Calculated properties

r2SCAN run on NdTaO4 (C2/c) finished: density = 8.11 g/cm³, energy above competing phases = -63 meV/atom
r2SCAN run on Ti2Ni (Fd-3m) finished: density = 5.78 g/cm³, energy above competing phases = -10 meV/atom, cohesive energy = 4.95 eV/atom, states at Fermi level = 1.07 per eV per atom